Calculated properties

Calculations on interstitial O next to interstitial O in alpha-quartz SiO2 (P3221) (charge 0, spin 1, about C1 symmetry, nucleus: O with 2 Si at 1.61 to 1.62 Å, 2.41 Å from the atom with the most spin) with PBEsol on HSE06 geometries yield an isotropic ¹⁷O hyperfine coupling a of -3.50 MHz, an axial ¹⁷O hyperfine coupling b (A∥ = a + 2b) of -1.58 MHz, a quadrupole coupling eQVzz/h of ¹⁷O of -5.66 MHz and a net spin on the atom (in its Voronoi cell) of 0.019 electrons.
With r²SCAN on HSE06 geometries, we obtain for Mg on Al's site next to a vacancy of Al in α-Al2O3 (R-3c) (charge -1, spin 1/2, about C1 symmetry, nucleus: O with 3 Al at 1.82 to 1.94 Å and 1 Mg at 1.94 Å, 2.69 Å from the atom with the most spin) (remark: the ground state is unsure; in a test radical the isotropic part was over 25% off the all-electron value) an isotropic ¹⁷O hyperfine coupling a of -4.04 MHz and an axial ¹⁷O hyperfine coupling b (A∥ = a + 2b) of -4.16 MHz.